Simulation summary

wurtzite GaN [P6_3mc, #186], pair made of a missing N atom and the H interstitial, charge +1, spin 1/2, about Cs symmetry, nucleus: Ga with 4 N at 1.94 to 1.95 Å, 3.12 Å from the atom with the most spin, mean of 2 alike by PBEsol on HSE06 geometries (remark: this charge is never the stable one; the isotropic part lacks core polarization) → ⁶⁹Ga isotropic hyperfine coupling 61.6 MHz, ⁶⁹Ga anisotropic hyperfine parameter b (A∥ = a + 2b) 2.84 MHz